compound; case; theory; d(Si–Si) for the bond to the leaving group [Å]; Si–F bond distance (new bond) [Å]; angle subtended at the central atom by the added group and the leaving group [deg]
intermediate in the aqueous cleavage of the Si-Si bond of Si(SiH3)2(OH)-SiH3 (a cluster model of silicon) by F⁻; "3 further explicit waters, etchant at 1 mol/L, associative path; at this point: adduct"; B3LYP-D4/C-PCM; 2.349; 1.864; 85